{"compound": "orthorhombic MnFe2Pt2Pd7", "space_group": "Pmm2", "method": "PET-OMat-S (machine-learned potential)", "shear modulus (VRH average) [GPa]": 65.55, "VRH-averaged elastic modulus E [GPa]": 172.6, "ν_VRH": 0.316, "longitudinal sound velocity v_l (polycrystalline) [km s⁻¹]": 4.483, "transverse acoustic velocity v_T in polycrystalline form [km s⁻¹]": 2.324, "elastic-constant Debye temperature T_D [K]": 315.1}